Calculated properties

Calculations on amorphous Ga2O3 with HSE06 (remark: a learned potential made the glass) yield a share of the lowest empty state on Ga of 46 % and a share of the lowest empty state on O of 54 %.